Calculated properties

hybrid DFT (HSE06) predicts that a thin film exposing the (001) face of Ti2NbGe6 (~14 Å thick ({0001} of the parent hexagonal lattice)) has an electron work function of 4.10 eV.